Computed values

Task: estimate the PBEsol+DMFT result for BaMn2SbAs (I4mm) (remark: not the ground state).
Answer: maximum long-time d-shell magnetic moment in the paramagnetic phase 2.844 μ_B and largest instantaneous d-shell magnetic moment 3.183 μ_B

Q: What does PBEsol+DMFT give for Heusler HfRu2Sn (Fm-3m)?
A: The maximum long-time d-shell magnetic moment in the paramagnetic phase is 0.024 μ_B, the largest instantaneous d-shell magnetic moment is 1.428 μ_B and the quasi-particle mass in units of the bare band mass is 1.150.

Task: estimate the PBEsol+DMFT result for BaRh2GeAs (I4mm) (+1.5% (001) biaxial strain).
Answer: maximum long-time d-shell magnetic moment in the paramagnetic phase 0.065 μ_B, largest instantaneous d-shell magnetic moment 1.191 μ_B and quasi-particle mass in units of the bare band mass 1.063

Task: estimate the PBEsol+DMFT result for the W-Pt-Co compound WPt2Co (Cmmm).
Answer: maximum long-time d-shell magnetic moment in the paramagnetic phase 1.679 μ_B and largest instantaneous d-shell magnetic moment 1.879 μ_B

Task: estimate the PBEsol+DMFT result for TiAuSi2 (titanium gold silicide) (P4/mmm).
Answer: maximum long-time d-shell magnetic moment in the paramagnetic phase 0.143 μ_B, largest instantaneous d-shell magnetic moment 1.647 μ_B and quasi-particle mass in units of the bare band mass 1.113

Task: estimate the PBEsol+DMFT result for ZrNi5As (zirconium nickel arsenide) (P4/mmm).
Answer: maximum long-time d-shell magnetic moment in the paramagnetic phase 0.060 μ_B, largest instantaneous d-shell magnetic moment 1.023 μ_B and quasi-particle mass in units of the bare band mass 1.279

Task: estimate the PBEsol+DMFT result for Sr4BiMoH4 (strontium bismuth molybdenum hydride) (Cmmm).
Answer: maximum long-time d-shell magnetic moment in the paramagnetic phase 4.419 μ_B and largest instantaneous d-shell magnetic moment 4.477 μ_B

Task: estimate the PBEsol+DMFT result for RhPSe (P213) (P = 10 GPa).
Answer: maximum long-time d-shell magnetic moment in the paramagnetic phase 0.030 μ_B and largest instantaneous d-shell magnetic moment 1.167 μ_B

Q: What does PBEsol+DMFT give for the Ni-Al compound NiAl2 (Immm)?
A: The maximum long-time d-shell magnetic moment in the paramagnetic phase is 0.035 μ_B, the largest instantaneous d-shell magnetic moment is 0.943 μ_B and the quasi-particle mass in units of the bare band mass is 1.091.

Task: estimate the PBEsol+DMFT result for ZrMoSe3Te (P3m1).
Answer: maximum long-time d-shell magnetic moment in the paramagnetic phase 0.075 μ_B, largest instantaneous d-shell magnetic moment 1.795 μ_B and quasi-particle mass in units of the bare band mass 1.002

Q: What does PBEsol+DMFT give for VS (P-6m2) (on the lattice of TiS)?
A: The maximum long-time d-shell magnetic moment in the paramagnetic phase is 0.608 μ_B, the largest instantaneous d-shell magnetic moment is 2.054 μ_B and the quasi-particle mass in units of the bare band mass is 1.595.

Q: What does PBEsol+DMFT give for FeCo2In3Ga (C2/m)?
A: The maximum long-time d-shell magnetic moment in the paramagnetic phase is 1.000 μ_B, the largest instantaneous d-shell magnetic moment is 2.000 μ_B and the quasi-particle mass in units of the bare band mass is 1.938.

Task: estimate the PBEsol+DMFT result for CoGeN2 (P63/mmc).
Answer: maximum long-time d-shell magnetic moment in the paramagnetic phase 0.195 μ_B, largest instantaneous d-shell magnetic moment 1.399 μ_B and quasi-particle mass in units of the bare band mass 1.230

Q: What does PBEsol+DMFT give for L21 VCo2Al?
A: The maximum long-time d-shell magnetic moment in the paramagnetic phase is 0.573 μ_B, the largest instantaneous d-shell magnetic moment is 1.852 μ_B and the quasi-particle mass in units of the bare band mass is 2.006.

Q: What does PBEsol+DMFT give for the Fe-In compound FeIn2 (Fmmm) (remark: not the ground state)?
A: The maximum long-time d-shell magnetic moment in the paramagnetic phase is 1.565 μ_B, the largest instantaneous d-shell magnetic moment is 2.193 μ_B and the quasi-particle mass in units of the bare band mass is 3.848.

Q: What does PBEsol+DMFT give for the Mn-Ga compound MnGa2 (P6/mmm)?
A: The maximum long-time d-shell magnetic moment in the paramagnetic phase is 3.393 μ_B and the largest instantaneous d-shell magnetic moment is 3.566 μ_B.